crystal  space group  system  method  remark  result
orthorhombic Co₆InTi₅  Cmmm  -  r²SCAN with spin–orbit coupling  -  m_orb(In) for M ∥ c 0.003 μB; orbital contribution to the In magnetic moment with spins oriented along the a axis 0.002 μB
monoclinic Bi₂CaO₄  C2/c  electrons in the conduction band  r²SCAN with spin–orbit coupling  -  largest ratio of power factor to scattering time at 600 K 14 ×10¹⁰ W/(m K² s); largest ratio of power factor to scattering time at 900 K 15 ×10¹⁰ W/(m K² s)
monoclinic zirconia  -  Si substitutional on Zr adjacent to interstitial O  hybrid DFT (HSE06)  some electrons of Si_Zr(-2) may be the host's own  E_bind (Fermi level at the conduction band minimum, positive means attraction) -0.14 eV
triclinic Ag₂RhSe₆V₂  P1̄  -  DFT (r2SCAN)  -  magnetic moment 0.27 μ_B/atom
bilayer with PbI₂ on top of BiTeCl  -  -  r²SCAN+rVV10 with HSE06 band edges  this method failed a lab check: barrier for holes  E_v(BiTeCl) - E_v(PbI₂) -0.417 eV
monoclinic Cs₃Np₂O₇  P2₁/m  -  DFT (r2SCAN)  -  formation energy per atom -2.77 eV atom⁻¹
rhombohedral chromium carbodiimide (Cr₂(CN₂)₃)  R3̄c  calculated at 600 K  DFT (r2SCAN)  -  median mean free path of heat-carrying phonons 31 nm; median lifetime of the phonons responsible for heat conduction 7.4 ps
tetragonal Bi₃O₂Se₃  I4/mmm  hole transport  r²SCAN with spin–orbit coupling  The undoped crystal's own electrons and holes change the coefficient by 10 μV/K or more up to 10¹⁹ per cm³ at 300 K, up to 10²⁰ at 600 K and up to 10²⁰ at 900 K, and the second set's often at heavier doping and lower temperature too. Those values, of which some even have their sign reversed, hang on the gap, and on giving electrons and holes the same relaxation time. r2SCAN usually makes a gap too narrow  maximum S²σ/τ at room temperature for abs(S) ≥ 100 μV/K 15 ×10¹⁰ W/(m K² s)
glassy Si₂N₂O  -  Pd substitutional on Si  hybrid DFT (HSE06)  this method missed its lab check in oxides; a learned potential made the glass  standard deviation over sites of the vertical charge transition level above the VBM, charge +1 to 0 0.39 eV; standard deviation over sites of the vertical charge transition level above the VBM, charge 0 to -1 0.80 eV
bilayer with Bi₂Te₂Se on top of In2Se3-oct  -  -  HSE06 with a spin-orbit shift  -  calculated band gap E_g of In₂Se₃-oct 1.504 eV; calculated band gap E_g of Bi₂Te₂Se 0.506 eV
orthorhombic CoCs₂S₄V  Fddd  -  r²SCAN+rVV10 shifted to the HSE06 gap  -  direct-transition absorption coefficient α(589 nm) 5.2 per μm
rhombohedral MnRu₃Y₂  R3̄m  -  r²SCAN with spin–orbit coupling  -  m_orb(Y) for M ∥ c -0.005 μB; m_orb(Mn) for M ∥ c 0.008 μB; m_orb(Ru) for M ∥ c 0.009 μB; orbital contribution to the Y magnetic moment with spins oriented along the a axis 0.005 μB; orbital contribution to the Mn magnetic moment with spins oriented along the a axis 0.023 μB; orbital contribution to the Ru magnetic moment with spins oriented along the a axis 0.018 μB
rhombohedral ordered Bi₂Te₁.₅Se₁.₅  R3m  electrons in the conduction band  HSE06 with spin–orbit coupling  -  thermoelectric power at 600 K and a carrier density of 1e+18 cm⁻³ -10 uV/K
orthorhombic CoS₃Sb  Pnma  missing S atom, Wyckoff 4c, x = 0.28, y = 0.25, z = 0.21, in the chemical potential limit that most favors the defect  r²SCAN with HSE06 band edges  further charges may be stable  defect formation energy ΔH_D,q (q = -2, E_F = E_V) 3.24 eV
monoclinic AgS₄Se₂Ta₂  C2/m  -  r²SCAN+rVV10  -  Fermi-level DOS including spin-orbit effects 0.30 per eV per atom
rhombohedral AuI₂Na  R3̄m  -  r²SCAN+rVV10  -  magnitude of e²qQ/h at the Au site 494 MHz; max. NQR freq. (Au) 247 MHz
monoclinic CrIrNi₃  P2₁/m  -  DFT (r2SCAN)  -  V_zz(Ir) 2.36 ×10²¹ V/m²; η of the EFG at Ir 0.27
tetragonal IrNbRhTi  I4̄m2  -  DFT (r2SCAN)  -  V_zz(Ir) 0.68 ×10²¹ V/m²; η of the EFG at Ir 0.00
hexagonal Ga₃MnY₂  P6₃/mmc  -  r²SCAN with spin–orbit coupling  -  m_orb(Mn) for M ∥ c 0.004 μB; orbital contribution to the Mn magnetic moment with spins oriented along the a axis 0.011 μB
triclinic F₂FeO₂  P1̄  -  r²SCAN+U+rVV10  -  electron effective mass m* 13.00 m₀
tetragonal AsIrNa  P4/nmm  -  DFT (r2SCAN)  -  V_zz(Ir) 5.03 ×10²¹ V/m²; η of the EFG at Ir 0.00
trigonal IrMgO₆Ru  P3̄1c  -  DFT (r2SCAN)  -  V_zz(Ir) 19.1 ×10²¹ V/m²
P42/n Nb3Si(100) on Fd-3m LaNi2(100)  -  -  r²SCAN+rVV10  the work of separation missed its lab check  contact potential difference V_CPD 1.07 eV
tetragonal AlFeGa  I4mm  -  r²SCAN with spin–orbit coupling  -  MCA constant 0.030 MJ/m³; magneto-crystalline anisotropy energy E_MCA 0.0073 meV per magnetic atom
tetragonal Au₂BaSiTe₄  I4̄2m  Au-197 Moessbauer spectrometry  r²SCAN+rVV10  -  ΔE_Q(Au) 2.20 mm/s; V_zz(Au) 20.8 ×10²¹ V/m²; η of the EFG at Au 0.00
triclinic C₂H₃AgN₃O₄Re  P1̄  -  r²SCAN+rVV10 shifted to the HSE06 gap  -  photon energy hν at the 10 per micron onset of direct absorption 5.43 eV
rhombohedral La₆O₁₂W  R3̄  missing O atom, Wyck. 18f, x/a = 0.04, y/b = 0.81, z/c = 0.4  hybrid DFT (HSE06)  further charges may be stable  (+/2+) level relative to the valence band maximum 3.66 eV; (+/2+) level's depth below the conduction band minimum 0.91 eV
hexagonal In₃IrPt₂Y₃  P6̄2m  -  DFT (r2SCAN)  -  V_zz(Ir) 15.0 ×10²¹ V/m²; η of the EFG at Ir 0.00; magnitude of e²qQ/h at the Ir site 296 MHz; max. NQR freq. (Ir) 148 MHz
CsKMnCl4  P21/m  -  r²SCAN with spin–orbit coupling  -  MCA constant 0.0038 MJ/m³; magneto-crystalline anisotropy energy E_MCA 0.0051 meV per magnetic atom
orthorhombic AuS₅Y₇  Cmcm  Au-197 Moessbauer spectrometry  DFT (r2SCAN)  -  ΔE_Q(Au) -2.33 mm/s; V_zz(Au) -19.9 ×10²¹ V/m²; η of the EFG at Au 0.82
LaCr2Si2C  P4/mmm  -  DFT (r2SCAN)  -  Curie–Weiss temperature 336 K
orthorhombic AgCaSb  Pnma  -  GW (G₀W₀@HSE06)  -  calculated band gap E_g 0.74 eV